We ran AMSET without the carriers' screening of phonons (r2SCAN's bands fitted to HSE06's, with spin-orbit coupling) on SrAlSiN3 (space group Cc) (temperature: 600, bands: hse06, carriers: holes, doping: 19) and found that its μ_h (AMSET, 600 K) is 6 cm² V⁻¹ s⁻¹, its hole mobility μ_h at 600 K along the second-highest-mobility axis (AMSET) is 4 cm² V⁻¹ s⁻¹, its polar optical phonon (POP) fraction of intrinsic hole scattering at 600 K is 97 %, its intrinsic hole–polar-phonon scattering rate at 600 K is 278.0 per ps, its μ_p from AMSET at 600 K and 10¹⁹ holes/cm³ is 5 cm² V⁻¹ s⁻¹ and its AMSET electrical conductivity at 600 K for a hole concentration of 10¹⁹ cm⁻³ is 9 S/cm.

When mercury(I) tungstate (space group C2/c) is calculated with r2SCANh, of the electrons alone, at long wavelengths, the linear birefringence is 0.463 and the optical refractive index is 2.300.

When RbMoSbO6 (space group Ima2) is calculated with r2SCAN, the phononic thermal conductivity κ_ph parallel to the crystallographic a axis at 300 K from the BTE at the r2SCAN level is 2.37 W/m·K, the BTE-calculated b-direction phonon thermal conductivity κ_ph at 300 K in r2SCAN is 1.98 W/m·K, the c-axis lattice thermal conductivity at 300 K from the Boltzmann transport equation with r2SCAN is 1.63 W/m·K, the r2SCAN BTE mean free path Λ_50 at 50% thermal conductivity accumulation at 300 K is 3.4 nm, the isotropic average of the lattice thermal conductivity tensor at 300 K without isotopic disorder (phonon Boltzmann equation, r2SCAN meta-GGA) is 2.00 W/m·K and the four-phonon contribution to the total scattering rate of heat-carrying phonons at 300 K (BTE, r2SCAN) is 13.0 %.

We ran r2SCAN on Sc3Sb2Se (space group C2/m) and found that its middle principal plasma frequency normalised by the highest is 1, its fraction of incident solar radiation absorbed by a flat surface is 59 %, its visible light transmittance of a film 10 nm thick is 37 %, its plasmonic quality factor −ε_1/ε_2 at 633 nm is 0.00, its reflectivity at 633 nm is 38 % and its reflectance difference between polarizations at 633 nm is 1 points.

When La4PtTe3 (space group Cmmm) is calculated with HSE06, the calculated band gap is 0.00 eV.

When the (011) surface of Zr3AlN (space group Cmcm) is calculated with r2SCAN, the surface formation energy is 1.93 J/m².

We ran Boltzmann equation in r2SCAN+U on YCr(BO3)2 (space group R-3) and found that its relative contribution of phonon coherences to the lattice thermal conductivity at 300 K (BTE, r2SCAN+U) is 2.52 % and its r2SCAN+U BTE mode-averaged phonon linewidth normalized by frequency at 300 K is 1.16 %.

We ran r2SCAN with the coupling to phonons on Sc6N5 (space group C2/m) and found that its γ (r2SCAN) is 6.10 mJ/(mol K²).

When sodium monophosphide (space group P212121) is calculated with derived from AMSET without the carriers' screening of phonons (r2SCAN's bands fitted to HSE06's, with spin-orbit coupling), and from the phonons' Boltzmann equation (r2SCAN), the maximum p-type thermoelectric figure of merit at 600 K (κ_L scaled from 300 K) is 0.261.

When DyCo3Si2 (space group Imma) is calculated with phonons alone in r2SCAN, at 300 K, the r2SCAN electron mean free path at 300 K, including any spin-orbit correction is 13.7 nm and the ρ_ph(300 K) is 20.93 micro-ohm cm.

We ran r2SCAN on Rb6KO (space group C2/c) and found that its V/N is 67.1 Å3/atom.

When Ba6PdAu2 (space group Pnnm) is calculated with r2SCAN with the coupling to phonons, the γ (r2SCAN) is 16.47 mJ/(mol K²).

When ordered ZnTe0.5S0.5 (space group I-42d) (temperature: 300) is calculated with r2SCAN, the r2SCAN Boltzmann-transport lattice thermal conductivity κ_l along the best-conducting direction at 300 K is 14.60 W/m·K, the isotropic average of the lattice thermal conductivity tensor at 300 K without isotopic disorder (phonon Boltzmann equation, r2SCAN meta-GGA) is 15.27 W/m·K, the four-phonon contribution to the total scattering rate of heat-carrying phonons at 300 K (BTE, r2SCAN) is 18.8 %, the r2SCAN BTE mean free path Λ_50 at 50% thermal conductivity accumulation at 300 K is 221.3 nm, the phononic thermal conductivity κ_ph parallel to the crystallographic a axis at 300 K from the BTE at the r2SCAN level is 14.18 W/m·K and the BTE-calculated b-direction phonon thermal conductivity κ_ph at 300 K in r2SCAN is 14.18 W/m·K.

When ScNiCu (space group Pnma) (spin-orbit: if heavy) is calculated with r2SCAN with the coupling to phonons, the r2SCAN electronic specific heat coefficient γ, including any spin-orbit correction is 5.35 mJ/(mol K²).

We ran HSE06 on CuNbO3F (space group P-1) (temperature: 300) and found that its relative weight of the four-phonon channel in the scattering of phonons that carry heat, from HSE06-based Boltzmann transport at 300 K is 13.5 % and its κ-weighted median phonon MFP (HSE06, BTE, 300 K) is 23.8 nm.

We ran HSE06 on Cs2MnSnTe4 (space group Fddd) and found that its calculated band gap is 1.67 eV.